Compound; Space group; Functional; Magnetic moment [μB per atom]
Zr4Pt13Au3; Pmm2; r²SCAN; 0.00
Bi1 La12 Nb3 O28; Pm, #6; HSE; 0.00